First-principles data

With r2SCAN meta-GGA, we obtain for CaIrO3-type Al₂O₃ a valence-band separation E_v1 − E_v2 of 0.65 eV.
With r2SCAN meta-GGA, we obtain for Pd₅Ag₇ (C2/m, #12) a reflectance at 450 nm of 52 %, a reflectance at 550 nm of 57 %, a reflectance at 633 nm of 59 % and a reflectance at 650 nm of 59 %.
With r2SCAN+U, we obtain for Ca₃Fe₃(AsO₄)₄ (P2₁/c, #14) a nearest-neighbour As–O distance of 1.66 angstrom, a nearest-neighbour Fe–O distance of 2.00 angstrom and a nearest-neighbour Ca–O distance of 2.28 angstrom.
With r2SCAN+U, we obtain for KBaPuBr6 (P42nm) a centroid of the occupied Pu 5f PDOS (E_VBM = 0) of -0.52 eV, a 4p-projected electron count per Br site in the occupied bands of 5.6 and a centroid of the occupied Br 4p PDOS (E_VBM = 0) of -1.79 eV.
With r2SCAN meta-GGA, we obtain for GeV₄Se₄S₄ (F4̄3m, #216) a G-modulus of 37.9 GPa, an elastic modulus (E) of 91.6 GPa, a Poisson ratio (ν) of 0.21, a density of 4.58 g/cm^3, a bulk modulus of 52.7 GPa and an A_U of 0.21.
With r2SCAN+U, we obtain for AcFeO₃ (Pm3̄m, #221) a total magnetic moment per atom of 0.00 μ_B/atom.
Calculations on RhIr₃ (I4/mmm, #139) with r2SCAN meta-GGA yield a perceptual lightness L* of 90, a CIELAB a* of 0.00, a CIE 1976 b* coordinate of -1 and a C*_ab of 1.
With r2SCAN meta-GGA, we obtain for La₂Zn₁₅In₂ (R3̄m, #166) an In-site V_zz of -7.80 ×10²¹ V/m², an asymmetry parameter η of the In EFG tensor of 0.00, a magnitude of the In quadrupole coupling constant of 146 MHz and a highest zero-field quadrupole resonance frequency of the In nuclei of 24.3 MHz.
With r2SCAN meta-GGA, we obtain for BaNi2Sb2 (C2/m) a 5p-projected electron count per Sb site in the occupied bands of 3.9 and a band center ε_5p − E_F of occupied Sb states of -3.30 eV.
With r2SCAN meta-GGA, we obtain for BaIn₄Sn₃ (P4/mmm, #123) a C_abs/V of a small sphere in water (400–700 nm) of 11 μm²/μm³ and a C_abs/V of a small sphere in water (700–1350 nm) of 3.3 μm²/μm³.
With r2SCAN+rVV10, we obtain for AuInTe₂ (Pbcn, #60) a centroid of the occupied Te 5s PDOS (E_VBM = 0) of -10.77 eV, a 5p-projected electron count per Te site in the occupied bands of 4.3 and a centroid of the occupied Te 5p PDOS (E_VBM = 0) of -2.34 eV.
Calculations on Sc₂PtAg (P4/mmm, #123) with r2SCAN meta-GGA yield a 3d-projected electron count per Sc site in the occupied bands of 1.8, a band center ε_3d − E_F of occupied Sc states of -2.36 eV, a 5d-projected electron count per Pt site in the occupied bands of 9.0, a band center ε_5d − E_F of occupied Pt states of -3.64 eV, a 4d-projected electron count per Ag site in the occupied bands of 9.7 and a band center ε_4d − E_F of occupied Ag states of -5.62 eV.
Calculations on YTi₄Ir₅ (P4/mmm, #123) with r2SCAN meta-GGA yield a nearest-neighbour Ti–Ir distance of 2.60 angstrom and a nearest-neighbour Y–Ir distance of 3.09 angstrom.
With r2SCAN meta-GGA, we obtain for Sr₂AuAl₄Si₃ (P4̄m2, #115) a 5d-projected electron count per Au site in the occupied bands of 9.6, a band center ε_5d − E_F of occupied Au states of -5.62 eV, a 3p-projected electron count per Al site in the occupied bands of 2.2, a band center ε_3p − E_F of occupied Al states of -4.24 eV, a 3p-projected electron count per Si site in the occupied bands of 3.2 and a band center ε_3p − E_F of occupied Si states of -3.73 eV.
Calculations on Ca₃Pd₄P₄ (Immm, #71) with r2SCAN meta-GGA yield a first-neighbor distance r(P–P) of 2.26 angstrom, a nearest-neighbour Pd–P distance of 2.34 angstrom, a nearest-neighbour Ca–Pd distance of 3.06 angstrom and a nearest-neighbour Ca–P distance of 3.09 angstrom.
Calculations on Y₂Ru₂In (Immm, #71) with r2SCAN meta-GGA yield a mean Bader atomic volume of yttrium of 16.0 Å3, a mean Bader atomic volume of ruthenium of 25.9 Å3 and a mean Bader atomic volume of indium of 23.4 Å3.
Calculations on Ta₅Ru₆Ge (Immm, #71) with r2SCAN meta-GGA yield a ΔE_f of -0.41 eV/atom.
Calculations on Hf₂BiP (P6₃/mmc, #194) with r2SCAN meta-GGA yield an interband part of Im ε(ω) at a photon energy of 0.5 eV of 53, an interband part of Im ε(ω) at a photon energy of 0.75 eV of 43, an interband part of Im ε(ω) at a photon energy of 1 eV of 34, an interband part of Im ε(ω) at a photon energy of 1.25 eV of 27, an interband part of Im ε(ω) at a photon energy of 1.5 eV of 23 and an interband part of Im ε(ω) at a photon energy of 2 eV of 16.
With r2SCAN meta-GGA, we obtain for NbCuSi (Pnma, #62) an average partial charge on niobium by Bader partitioning of 1.05 e, an average partial charge on copper by Bader partitioning of -0.43 e and an average partial charge on silicon by Bader partitioning of -0.62 e.
With r2SCAN meta-GGA, we obtain for Sc₂ZrP (Cmcm, #63) a total magnetic moment per atom of 0.00 μ_B/atom.
Calculations on Na₂SrV₄O₁₂ (P4/nbm, #125) with HSE06 hybrid DFT yield a calculated lowest direct bandgap of 4.58 eV and a calculated energy gap including spin-orbit interaction of 4.58 eV.
Calculations on HfVPd₆ (P4/mmm, #123) with r2SCAN meta-GGA yield a ΔE_f of -0.58 eV/atom.
Calculations on HfZrBi (I4mm) with r2SCAN meta-GGA yield a bulk resistivity times mean free path along the axis where the product is largest of 25.9 ×10⁻¹⁶ Ω m².
With r2SCAN meta-GGA, we obtain for Ba₂PtCu (P2₁/m, #11) a C_abs/V of a small sphere in water (400–700 nm) of 20 μm²/μm³ and a C_abs/V of a small sphere in water (700–1350 nm) of 8.3 μm²/μm³.